DFT results

We ran SevenNet-l3i5 (machine-learned potential) on BaAu<sub>2</sub>VSe<sub>4</sub> (I222) and found that its cell volume per atom is 28 Å3/atom. We ran GGA-PBEsol on the (010) surface of Sr2CaIr (Pnma) (14.5 Å film) and found that its specific surface energy is 0.5 J/m2.